DFT results

Crystal  Case  Method  Remark  Result
amorphous indium zinc oxide with an atomic In:Zn ratio of 1:2  O atom (bonded to 1 In and 3 Zn; to 4 Zn without the defect; 2.11 Å from the defect) at an O vacancy (charge +2; the missing O was bonded to 1 In and 3 Zn; nearest metals Zn at 1.6 Å, Zn at 2.2 Å, Zn at 2.2 Å, In at 3.2 Å and In at 3.3 Å)  r2SCAN meta-GGA  such values missed their lab check; a learned potential made the glass; includes a lasting rearrangement of the glass  quadrupole coupling C_Q of ¹⁷O 2.03 MHz; field-gradient asymmetry η 0.47
amorphous In-Ga oxide (In:Ga = 1:5)  O atom (bonded to 2 In and 1 Ga; 2.54 Å from the defect) at an O vacancy (charge +2; the missing O was bonded to 1 In and 2 Ga; nearest metals Ga at 1.7 Å, Ga at 2.3 Å, In at 2.5 Å, Ga at 3.0 Å and Ga at 3.2 Å)  LAK on r2SCAN geometries  such values missed their lab check; a learned potential made the glass  quadrupole coupling C_Q of ¹⁷O 4.24 MHz
amorphous In-Ga-Zn oxide (In:Ga:Zn = 1:3:6)  O atom (bonded to 2 Ga and 1 Zn at 1.84 to 1.96 Å), defect-free, quenched sample 6  HSE06 on r2SCAN geometries  such values missed their lab check; a learned potential made the glass  quadrupole coupling C_Q of ¹⁷O 5.56 MHz
amorphous gallium zinc oxide with an atomic Ga:Zn ratio of 1:2  O atom (bonded to 4 Zn; 2.92 Å from the defect) at an O vacancy holding one H (charge -1; as H on metal; the missing O was bonded to 1 Ga and 3 Zn; nearest metals Zn at 1.7 Å, Ga at 1.9 Å, Zn at 1.9 Å, Zn at 2.0 Å and Zn at 3.5 Å)  r2SCAN meta-GGA  such values missed their lab check; a learned potential made the glass; it may ionize in a larger cell; metals trap two of the electrons, and in HSE06 such forms are almost never as stable as charge +1  quadrupole coupling C_Q of ¹⁷O -1.85 MHz; field-gradient asymmetry η 0.48
amorphous Ga2O3  O atom (bonded to 3 Ga at 1.89 to 1.95 Å), defect-free, quenched sample 8  HSE06 on r2SCAN geometries  such values missed their lab check; a learned potential made the glass  quadrupole coupling C_Q of ¹⁷O 6.01 MHz
amorphous indium zinc oxide with an atomic In:Zn ratio of 1:5  O atom (bonded to 1 In and 3 Zn; 3.64 Å from the defect) at an O vacancy (charge +2; the missing O was bonded to 4 Zn; nearest metals Zn at 2.1 Å, Zn at 2.4 Å, Zn at 2.5 Å, Zn at 3.1 Å and Zn at 3.2 Å)  LAK on r2SCAN geometries  such values missed their lab check; a learned potential made the glass; includes a lasting rearrangement of the glass  quadrupole coupling C_Q of ¹⁷O -2.29 MHz
amorphous Ga-Zn oxide (Ga:Zn = 5:1)  O atom (bonded to 3 Ga at 1.86 to 1.96 Å) (the highest in coupling of 3 such), defect-free, quenched sample 8  HSE06 on r2SCAN geometries  such values missed their lab check; a learned potential made the glass  quadrupole coupling C_Q of ¹⁷O 6.82 MHz
amorphous indium zinc oxide with an atomic In:Zn ratio of 1:1  O atom (bonded to 1 In and 2 Zn at 1.93 to 2.05 Å), pristine structure from quench run 6  r2SCAN meta-GGA  such values missed their lab check; a learned potential made the glass  quadrupole coupling C_Q of ¹⁷O -2.08 MHz; field-gradient asymmetry η 0.53
amorphous gallium zinc oxide with an atomic Ga:Zn ratio of 2:1  O atom (bonded to 3 Ga; 2.83 Å from the defect) at an O vacancy holding two H (charge +2; as one H on metal and a hydroxyl; the missing O was bonded to 2 Ga and 1 Zn; nearest metals Ga at 1.7 Å, Zn at 2.0 Å, Ga at 2.5 Å, Zn at 2.9 Å and Ga at 3.1 Å)  HSE06 on r2SCAN geometries  such values missed their lab check; a learned potential made the glass; includes a lasting rearrangement of the glass  quadrupole coupling C_Q of ¹⁷O 5.36 MHz
amorphous indium zinc oxide with an atomic In:Zn ratio of 5:1  O atom (bonded to 3 In and 1 Zn; 3.09 Å from the defect) at interstitial H (charge +1; as a hydroxyl; nearest metals Zn at 2.4 Å, In at 2.6 Å, In at 2.7 Å, In at 2.8 Å and Zn at 2.8 Å)  HSE06 on r2SCAN geometries  such values missed their lab check; a learned potential made the glass  quadrupole coupling C_Q of ¹⁷O 4.65 MHz
amorphous In-Ga-Zn-O (In:Ga:Zn = 2:1:1)  O atom (bonded to 3 In and 1 Ga; 3.11 Å from the defect) at interstitial H (charge +1; as a hydroxyl; nearest metals In at 2.5 Å, In at 2.5 Å, Ga at 2.5 Å, Ga at 2.5 Å and In at 2.9 Å)  LAK on r2SCAN geometries  such values missed their lab check; a learned potential made the glass  quadrupole coupling C_Q of ¹⁷O -2.59 MHz
amorphous In-Ga-Zn oxide (In:Ga:Zn = 2:3:1)  O atom (bonded to 3 In and 1 Ga at 2.08 to 2.22 Å), defect-free, quenched sample 7  r2SCAN meta-GGA  such values missed their lab check; a learned potential made the glass  quadrupole coupling C_Q of ¹⁷O -1.85 MHz; field-gradient asymmetry η 0.89
amorphous indium gallium oxide with an atomic In:Ga ratio of 1:2  O atom (bonded to 1 In and 2 Ga at 1.83 to 2.14 Å), pristine structure from quench run 3  HSE06 on r2SCAN geometries  such values missed their lab check; a learned potential made the glass  quadrupole coupling C_Q of ¹⁷O 5.04 MHz
amorphous In-Ga oxide (In:Ga = 2:1)  O atom (bonded to 4 In; 2.37 Å from the defect) at interstitial H (charge +1; as a hydroxyl; nearest metals In at 2.5 Å, Ga at 2.6 Å, In at 2.6 Å, Ga at 2.8 Å and In at 2.8 Å)  LAK on r2SCAN geometries  such values missed their lab check; a learned potential made the glass; the sign means little, as η is near 1  quadrupole coupling C_Q of ¹⁷O -2.05 MHz
amorphous In-Ga-Zn-O (In:Ga:Zn = 4:1:1)  O atom (bonded to 3 In and 1 Zn; 3.91 Å from the defect) at an O vacancy with one H 2.5 Å away (charge -1; as H on metal; the missing O was bonded to 4 In; the metals nearest to the vacant site are In at 1.9 Å, In at 2.0 Å, In at 2.0 Å, In at 2.4 Å and In at 3.7 Å)  LAK on r2SCAN geometries  such values missed their lab check; a learned potential made the glass; the structure isn't a minimum in HSE06; it may ionize in a larger cell; metals trap two of the electrons, and in HSE06 such forms are almost never as stable as charge +1; includes a lasting rearrangement of the glass  quadrupole coupling C_Q of ¹⁷O 2.22 MHz
amorphous gallium zinc oxide with an atomic Ga:Zn ratio of 1:1  O atom (bonded to 2 Ga and 1 Zn; 3.60 Å from the defect) at an O vacancy (charge 0; the missing O was bonded to 1 Ga and 2 Zn; nearest metals Ga at 1.5 Å, Zn at 1.8 Å, Zn at 2.1 Å, Ga at 2.8 Å and Ga at 3.3 Å)  LAK on r2SCAN geometries  such values missed their lab check; a learned potential made the glass; the sign means little, as η is near 1  quadrupole coupling C_Q of ¹⁷O -3.54 MHz
amorphous In-Ga-Zn oxide (In:Ga:Zn = 2:1:3)  O atom (bonded to 3 In and 1 Zn; 3.07 Å from the defect) at an O vacancy holding one H (charge -1; as H on metal; the missing O was bonded to 2 In and 2 Zn; nearest metals In at 1.4 Å, In at 2.3 Å, Zn at 2.4 Å, Zn at 3.1 Å and Zn at 3.1 Å)  LAK on r2SCAN geometries  such values missed their lab check; a learned potential made the glass; it may ionize in a larger cell; metals trap two of the electrons, and in HSE06 such forms are almost never as stable as charge +1  quadrupole coupling C_Q of ¹⁷O 4.00 MHz
amorphous In-Ga-Zn oxide (In:Ga:Zn = 3:2:1)  O atom (bonded to 2 In and 2 Zn; 3.32 Å from the defect) at interstitial H (charge -1; as H on metal; nearest metals In at 1.8 Å, In at 1.9 Å, Zn at 3.0 Å, In at 3.2 Å and Ga at 3.2 Å)  r2SCAN meta-GGA  such values missed their lab check; a learned potential made the glass; usually not the lowest form at this charge; includes a lasting rearrangement of the glass  quadrupole coupling C_Q of ¹⁷O -2.53 MHz; field-gradient asymmetry η 0.84
amorphous In-Ga-Zn-O (In:Ga:Zn = 1:4:1)  O atom (bonded to 3 Ga; 3.65 Å from the defect) at interstitial H (charge +1; as a hydroxyl; nearest metals Zn at 2.5 Å, Ga at 2.5 Å, Ga at 2.6 Å, Zn at 2.6 Å and Ga at 2.7 Å)  r2SCAN meta-GGA  such values missed their lab check; a learned potential made the glass  quadrupole coupling C_Q of ¹⁷O 4.77 MHz; field-gradient asymmetry η 0.74
amorphous In-Zn oxide (In:Zn = 2:1)  O atom (bonded to 3 In and 1 Zn at 1.93 to 2.27 Å), defect-free, quenched sample 4  HSE06 on r2SCAN geometries  such values missed their lab check; a learned potential made the glass  quadrupole coupling C_Q of ¹⁷O -2.81 MHz
reduced-density amorphous InGaZnO$_4$ (ρ = 5.24 g cm⁻³)  O atom (of a hydroxyl; neighbours Zn at 2.00 Å (which has 4 O), Zn at 2.06 Å (4 O), Zn at 2.11 Å (4 O); H at 0.987 Å; 0.99 Å from the defect) at interstitial H (charge +1; as a hydroxyl; nearest metals Zn at 2.4 Å, Zn at 2.4 Å, Zn at 2.7 Å, In at 2.8 Å and Ga at 2.9 Å)  LAK on r2SCAN geometries  such values missed their lab check; a learned potential made the glass; includes a lasting rearrangement of the glass  quadrupole coupling C_Q of ¹⁷O -5.11 MHz; field-gradient asymmetry η 0.40
amorphous In-Ga-Zn oxide (In:Ga:Zn = 2:1:2)  O atom (bonded to 3 In and 1 Zn; 3.16 Å from the defect) at interstitial H (charge -1; as H on metal; nearest metals In at 1.8 Å, In at 2.0 Å, Zn at 2.4 Å, Zn at 2.7 Å and In at 3.2 Å)  HSE06 on r2SCAN geometries  such values missed their lab check; a learned potential made the glass; usually not the lowest form at this charge  quadrupole coupling C_Q of ¹⁷O 1.75 MHz
amorphous In-Ga-Zn-O (In:Ga:Zn = 3:1:1)  O atom (bonded to 2 In and 1 Ga; 2.66 Å from the defect) at an O vacancy (charge 0; the missing O was bonded to 2 In, 1 Ga and 1 Zn; nearest metals Ga at 1.4 Å, In at 2.0 Å, In at 2.2 Å, Zn at 2.6 Å and Ga at 3.2 Å)  LAK on r2SCAN geometries  such values missed their lab check; a learned potential made the glass; it may ionize in a larger cell  quadrupole coupling C_Q of ¹⁷O 5.02 MHz
amorphous In-Ga-Zn-O (In:Ga:Zn = 5:1:3)  O atom (bonded to 1 In and 2 Zn; to 2 In and 2 Zn without the defect; 1.67 Å from the defect) at interstitial H (charge +1; as a hydroxyl; nearest metals In at 2.5 Å, Ga at 2.5 Å, Zn at 2.9 Å, In at 2.9 Å and In at 3.1 Å)  LAK on r2SCAN geometries  such values missed their lab check; a learned potential made the glass; includes a lasting rearrangement of the glass; the sign means little, as η is near 1  quadrupole coupling C_Q of ¹⁷O 2.34 MHz